Simulation summary

## SrB12Cl12 (P31c)
r²SCAN results
strontium electric field gradient (V$_{zz}$): -1.39 ×10²¹ V/m²
quadrupole asymmetry parameter for strontium: 0.00
abs(C$_{Q}$) for Sr: 10.2 MHz
Sr NQR frequency ν$_{NQR}$ (highest line): 1.71 MHz

## Au-In-Ga compound AuInGa (P4/nmm, tetragonal)
r²SCAN results
indium electric field gradient (V$_{zz}$): 0.11 ×10²¹ V/m²
quadrupole asymmetry parameter for indium: 0.00
abs(C$_{Q}$) for In: 2.00 MHz
In NQR frequency ν$_{NQR}$ (highest line): 0.334 MHz
gallium electric field gradient (V$_{zz}$): 0.28 ×10²¹ V/m²
quadrupole asymmetry parameter for gallium: 0.00

## Dy-Rh-In compound Dy$_{4}$RhIn (F-43m, cubic)
r²SCAN results
rhodium electric field gradient (V$_{zz}$): 10.6 ×10²¹ V/m²
quadrupole asymmetry parameter for rhodium: 0.00
indium electric field gradient (V$_{zz}$): 10.5 ×10²¹ V/m²
quadrupole asymmetry parameter for indium: 0.00
abs(C$_{Q}$) for In: 197 MHz
In NQR frequency ν$_{NQR}$ (highest line): 32.8 MHz

## palladium silver antimonide (Pd$_{6}$Ag$_{5}$Sb) (Immm, orthorhombic)
r²SCAN results
antimony electric field gradient (V$_{zz}$): -6.42 ×10²¹ V/m²
quadrupole asymmetry parameter for antimony: 0.60
abs(C$_{Q}$) for Sb: 84.3 MHz
Sb NQR frequency ν$_{NQR}$ (highest line): 23.8 MHz

## Br$_{6}$Ge$_{2}$KNa (C2/c, monoclinic)
r2SCAN+rVV10 results
potassium electric field gradient (V$_{zz}$): -0.26 ×10²¹ V/m²
quadrupole asymmetry parameter for potassium: 0.41
abs(C$_{Q}$) for K: 0.374 MHz
K NQR frequency ν$_{NQR}$ (highest line): 0.192 MHz
sodium electric field gradient (V$_{zz}$): 0.76 ×10²¹ V/m²
quadrupole asymmetry parameter for sodium: 0.60

## CFN$_{2}$Y (P2$_{1}$/m, monoclinic)
r²SCAN results
yttrium electric field gradient (V$_{zz}$): 7.11 ×10²¹ V/m²
quadrupole asymmetry parameter for yttrium: 0.50
carbon electric field gradient (V$_{zz}$): -4.20 ×10²¹ V/m²
quadrupole asymmetry parameter for carbon: 0.19
fluorine electric field gradient (V$_{zz}$): -3.45 ×10²¹ V/m²
quadrupole asymmetry parameter for fluorine: 0.43

## Ba-In-Ga compound Ba$_{3}$In$_{2}$Ga$_{3}$ (P6$_{3}$/mmc, hexagonal)
r²SCAN results
indium electric field gradient (V$_{zz}$): 7.53 ×10²¹ V/m²
quadrupole asymmetry parameter for indium: 0.00
abs(C$_{Q}$) for In: 141 MHz
In NQR frequency ν$_{NQR}$ (highest line): 23.4 MHz
gallium electric field gradient (V$_{zz}$): 2.18 ×10²¹ V/m²
quadrupole asymmetry parameter for gallium: 0.12

## potassium platinum telluride (K$_{2}$PtTe$_{2}$) (Immm, orthorhombic)
r2SCAN+rVV10 results
potassium electric field gradient (V$_{zz}$): -2.05 ×10²¹ V/m²
quadrupole asymmetry parameter for potassium: 0.24
abs(C$_{Q}$) for K: 2.99 MHz
K NQR frequency ν$_{NQR}$ (highest line): 1.51 MHz
tellurium electric field gradient (V$_{zz}$): -34.3 ×10²¹ V/m²
quadrupole asymmetry parameter for tellurium: 0.24

## CrSeTe (P3m1, trigonal)
r2SCAN+rVV10 results
chromium electric field gradient (V$_{zz}$): -0.70 ×10²¹ V/m²
quadrupole asymmetry parameter for chromium: 0.00
abs(C$_{Q}$) for Cr: 2.54 MHz
Cr NQR frequency ν$_{NQR}$ (highest line): 1.27 MHz
tellurium electric field gradient (V$_{zz}$): -21.4 ×10²¹ V/m²
quadrupole asymmetry parameter for tellurium: 0.00

## Zn-Ga-Sn compound Zn$_{2}$Ga$_{4}$Sn (C2/m, monoclinic)
r²SCAN results
zinc electric field gradient (V$_{zz}$): -5.05 ×10²¹ V/m²
quadrupole asymmetry parameter for zinc: 0.04
abs(C$_{Q}$) for Zn: 14.9 MHz
Zn NQR frequency ν$_{NQR}$ (highest line): 4.47 MHz
gallium electric field gradient (V$_{zz}$): 4.45 ×10²¹ V/m²
quadrupole asymmetry parameter for gallium: 0.06

## scandium titanium arsenide (ScTiAs) (P4/nmm, tetragonal)
r²SCAN results
scandium electric field gradient (V$_{zz}$): -2.52 ×10²¹ V/m²
quadrupole asymmetry parameter for scandium: 0.01
abs(C$_{Q}$) for Sc: 13.4 MHz
Sc NQR frequency ν$_{NQR}$ (highest line): 2.88 MHz
titanium electric field gradient (V$_{zz}$): 1.37 ×10²¹ V/m²
quadrupole asymmetry parameter for titanium: 0.04

## FMnPSr (P4/nmm, tetragonal)
r²SCAN results
strontium electric field gradient (V$_{zz}$): 0.29 ×10²¹ V/m²
quadrupole asymmetry parameter for strontium: 0.00
abs(C$_{Q}$) for Sr: 2.14 MHz
Sr NQR frequency ν$_{NQR}$ (highest line): 0.357 MHz
manganese electric field gradient (V$_{zz}$): 2.73 ×10²¹ V/m²
quadrupole asymmetry parameter for manganese: 0.00

## RbZnMoF6 (Imma)
r2SCAN+U results
rubidium electric field gradient (V$_{zz}$): -1.39 ×10²¹ V/m²
quadrupole asymmetry parameter for rubidium: 0.77
abs(C$_{Q}$) for Rb: 4.49 MHz
Rb NQR frequency ν$_{NQR}$ (highest line): 2.46 MHz
zinc electric field gradient (V$_{zz}$): -4.63 ×10²¹ V/m²
quadrupole asymmetry parameter for zinc: 0.07

## CaCo2Mn4O12 (P1)
r2SCAN+U+rVV10 results
calcium electric field gradient (V$_{zz}$): -4.33 ×10²¹ V/m²
quadrupole asymmetry parameter for calcium: 0.10
abs(C$_{Q}$) for Ca: 4.27 MHz
Ca NQR frequency ν$_{NQR}$ (highest line): 0.914 MHz

## barium palladium indium boride (Ba$_{2}$Pd$_{6}$InB) (R-3m, rhombohedral)
r²SCAN results
barium electric field gradient (V$_{zz}$): -0.60 ×10²¹ V/m²
quadrupole asymmetry parameter for barium: 0.00
abs(C$_{Q}$) for Ba: 3.40 MHz
Ba NQR frequency ν$_{NQR}$ (highest line): 1.70 MHz
palladium electric field gradient (V$_{zz}$): -6.67 ×10²¹ V/m²
quadrupole asymmetry parameter for palladium: 0.42

## yttrium iridium silicide (YIr$_{2}$Si) (I4$_{1}$/amd, tetragonal)
r²SCAN results
yttrium electric field gradient (V$_{zz}$): -3.15 ×10²¹ V/m²
quadrupole asymmetry parameter for yttrium: 0.22
silicon electric field gradient (V$_{zz}$): -2.76 ×10²¹ V/m²
quadrupole asymmetry parameter for silicon: 0.10